When NaLiGa2Cl8 (space group I-4m2) is calculated with r2SCAN+rVV10, the EFG tensor eigenvalue Vzz for Na is 0.147 ×10²¹ V/m², the η of the EFG at Na is 0.00, the Na quadrupolar coupling magnitude is 0.371 MHz, the highest NQR transition frequency for Na is 0.185 MHz, the EFG tensor eigenvalue Vzz for Li is -0.013 ×10²¹ V/m² and the η of the EFG at Li is 0.00.
When YMnInSe3 (space group P21/m) is calculated with r2SCAN+rVV10, the EFG tensor eigenvalue Vzz for Y is 2.70 ×10²¹ V/m², the η of the EFG at Y is 0.08, the EFG tensor eigenvalue Vzz for Mn is -2.52 ×10²¹ V/m², the η of the EFG at Mn is 0.69, the Mn quadrupolar coupling magnitude is 20.1 MHz and the highest NQR transition frequency for Mn is 5.59 MHz.
We ran DFT-r2SCAN on CaNb10O18 (space group Pc) and found that its EFG tensor eigenvalue Vzz for Ca is -2.46 ×10²¹ V/m², its η of the EFG at Ca is 0.35, its Ca quadrupolar coupling magnitude is 2.43 MHz and its highest NQR transition frequency for Ca is 0.514 MHz.
We ran r2SCAN+rVV10 on C1 Ir1 Sr2 (space group Immm) and found that its EFG tensor eigenvalue Vzz for Sr is 5.35 ×10²¹ V/m², its η of the EFG at Sr is 0.58, its Sr quadrupolar coupling magnitude is 39.5 MHz, its highest NQR transition frequency for Sr is 6.39 MHz, its EFG tensor eigenvalue Vzz for C is -5.32 ×10²¹ V/m² and its η of the EFG at C is 0.08.
We ran DFT-r2SCAN on Ti5CuSb2 (space group I4/mcm) and found that its EFG tensor eigenvalue Vzz for Cu is 2.95 ×10²¹ V/m², its η of the EFG at Cu is 0.00, its Cu quadrupolar coupling magnitude is 15.7 MHz, its highest NQR transition frequency for Cu is 7.85 MHz, its EFG tensor eigenvalue Vzz for Sb is 12.0 ×10²¹ V/m² and its η of the EFG at Sb is 0.81.
We ran r2SCAN+U on LiCr2P3O10 (space group P21/m) and found that its EFG tensor eigenvalue Vzz for Li is -0.31 ×10²¹ V/m², its η of the EFG at Li is 0.81, its Li quadrupolar coupling magnitude is 0.301 MHz, its highest NQR transition frequency for Li is 0.166 MHz, its EFG tensor eigenvalue Vzz for Cr is -5.63 ×10²¹ V/m² and its η of the EFG at Cr is 0.23.
We ran DFT-r2SCAN on ScAgBi2 (space group P4/mmm) and found that its EFG tensor eigenvalue Vzz for Sc is -0.40 ×10²¹ V/m², its η of the EFG at Sc is 0.00, its Sc quadrupolar coupling magnitude is 2.15 MHz, its highest NQR transition frequency for Sc is 0.461 MHz, its EFG tensor eigenvalue Vzz for Ag is 1.27 ×10²¹ V/m² and its η of the EFG at Ag is 0.00.
We ran DFT-r2SCAN on Al1 Mo2 (space group P-3m1) and found that its EFG tensor eigenvalue Vzz for Mo is 1.23 ×10²¹ V/m², its η of the EFG at Mo is 0.00, its Mo quadrupolar coupling magnitude is 0.656 MHz, its highest NQR transition frequency for Mo is 0.197 MHz, its EFG tensor eigenvalue Vzz for Al is 1.37 ×10²¹ V/m² and its η of the EFG at Al is 0.00.
When ScMg2Zr (space group P4mm) is calculated with DFT-r2SCAN, the EFG tensor eigenvalue Vzz for Sc is 0.63 ×10²¹ V/m², the η of the EFG at Sc is 0.00, the Sc quadrupolar coupling magnitude is 3.37 MHz, the highest NQR transition frequency for Sc is 0.722 MHz, the EFG tensor eigenvalue Vzz for Zr is 4.04 ×10²¹ V/m² and the η of the EFG at Zr is 0.00.
When In1 O3 Sc1 (space group P6_3/mmc) is calculated with DFT-r2SCAN, the EFG tensor eigenvalue Vzz for Sc is -2.02 ×10²¹ V/m², the η of the EFG at Sc is 0.00, the Sc quadrupolar coupling magnitude is 10.8 MHz, the highest NQR transition frequency for Sc is 2.31 MHz, the EFG tensor eigenvalue Vzz for In is 10.4 ×10²¹ V/m² and the η of the EFG at In is 0.00.
When F6 Mn1 Sr1 Tl2 (space group Pmmn) is calculated with r2SCAN+U, the EFG tensor eigenvalue Vzz for Mn is -1.10 ×10²¹ V/m², the η of the EFG at Mn is 0.34, the Mn quadrupolar coupling magnitude is 8.80 MHz and the highest NQR transition frequency for Mn is 2.58 MHz.
When Br8 Cs1 Mn1 Pb2 (space group P-1) is calculated with r2SCAN+U+rVV10, the EFG tensor eigenvalue Vzz for Cs is -2.90 ×10²¹ V/m², the η of the EFG at Cs is 0.68, the Cs quadrupolar coupling magnitude is 0.241 MHz, the highest NQR transition frequency for Cs is 0.049 MHz, the EFG tensor eigenvalue Vzz for Pb is 11.9 ×10²¹ V/m² and the η of the EFG at Pb is 0.87.
We ran DFT-r2SCAN on ordered AgSe0.5S1.5 (space group Cc) and found that its EFG tensor eigenvalue Vzz for Se is -26.7 ×10²¹ V/m² and its η of the EFG at Se is 0.07.
We ran DFT-r2SCAN on La1 Pt4 Zn1 (space group Cmmm) and found that its EFG tensor eigenvalue Vzz for La is 15.1 ×10²¹ V/m², its η of the EFG at La is 0.24, its La quadrupolar coupling magnitude is 75.1 MHz, its highest NQR transition frequency for La is 16.0 MHz, its EFG tensor eigenvalue Vzz for Zn is 6.90 ×10²¹ V/m² and its η of the EFG at Zn is 0.90.
We ran r2SCAN+rVV10 on SrPdSb (space group I41md) and found that its EFG tensor eigenvalue Vzz for Sr is -1.15 ×10²¹ V/m², its η of the EFG at Sr is 0.15, its Sr quadrupolar coupling magnitude is 8.49 MHz, its highest NQR transition frequency for Sr is 1.41 MHz, its EFG tensor eigenvalue Vzz for Pd is 9.74 ×10²¹ V/m² and its η of the EFG at Pd is 0.03.
We ran r2SCAN+rVV10 on Ac1 Bi1 Cs2 Se4 (space group P2/m) and found that its EFG tensor eigenvalue Vzz for Bi is -3.40 ×10²¹ V/m², its η of the EFG at Bi is 0.94, its Bi quadrupolar coupling magnitude is 34.7 MHz, its highest NQR transition frequency for Bi is 5.35 MHz, its EFG tensor eigenvalue Vzz for Ac is 13.1 ×10²¹ V/m² and its η of the EFG at Ac is 0.38.
We ran DFT-r2SCAN on F1 Hf1 N1 (space group P2_1/c) and found that its EFG tensor eigenvalue Vzz for Hf is 28.1 ×10²¹ V/m², its η of the EFG at Hf is 0.56, its Hf quadrupolar coupling magnitude is 2286 MHz, its highest NQR transition frequency for Hf is 474 MHz, its EFG tensor eigenvalue Vzz for N is 0.52 ×10²¹ V/m² and its η of the EFG at N is 0.86.
We ran DFT-r2SCAN on Ga2 Pa1 Ru1 (space group P2_1/m) and found that its EFG tensor eigenvalue Vzz for Ru is 21.5 ×10²¹ V/m², its η of the EFG at Ru is 0.22, its Ru quadrupolar coupling magnitude is 239 MHz, its highest NQR transition frequency for Ru is 70.9 MHz, its EFG tensor eigenvalue Vzz for Ga is 5.17 ×10²¹ V/m² and its η of the EFG at Ga is 0.73.
We ran DFT-r2SCAN on Ge1 Na2 O6 Rh2 (space group C2/m) and found that its EFG tensor eigenvalue Vzz for Ge is 5.35 ×10²¹ V/m², its η of the EFG at Ge is 0.63, its Ge quadrupolar coupling magnitude is 25.4 MHz and its highest NQR transition frequency for Ge is 4.08 MHz.
We ran DFT-r2SCAN on Hf4TiZn5 (space group P4/mmm) and found that its EFG tensor eigenvalue Vzz for Ti is -0.70 ×10²¹ V/m², its η of the EFG at Ti is 0.63, its Ti quadrupolar coupling magnitude is 4.21 MHz and its highest NQR transition frequency for Ti is 0.864 MHz.
When Ga1 Ni6 Y12 (space group Im-3) is calculated with DFT-r2SCAN, the EFG tensor eigenvalue Vzz for Y is -3.48 ×10²¹ V/m², the η of the EFG at Y is 0.47, the EFG tensor eigenvalue Vzz for Ni is -6.04 ×10²¹ V/m², the η of the EFG at Ni is 0.89, the Ni quadrupolar coupling magnitude is 23.7 MHz and the highest NQR transition frequency for Ni is 13.3 MHz.
When C7H19Cl2N3OPtS (space group Cc) is calculated with r2SCAN+rVV10, the EFG tensor eigenvalue Vzz for O is 15.1 ×10²¹ V/m², the η of the EFG at O is 0.10, the O quadrupolar coupling magnitude is 9.35 MHz, the highest NQR transition frequency for O is 2.80 MHz, the EFG tensor eigenvalue Vzz for S is -8.68 ×10²¹ V/m² and the η of the EFG at S is 0.55.
When O24 P6 V3 W1 (space group P1) is calculated with r2SCAN+U, the EFG tensor eigenvalue Vzz for W is 3.43 ×10²¹ V/m² and the η of the EFG at W is 0.82.
When As2 P1 Se1 Y4 (space group P2/m) is calculated with DFT-r2SCAN, the EFG tensor eigenvalue Vzz for P is 0.42 ×10²¹ V/m², the η of the EFG at P is 0.98, the EFG tensor eigenvalue Vzz for Se is -1.45 ×10²¹ V/m² and the η of the EFG at Se is 0.65.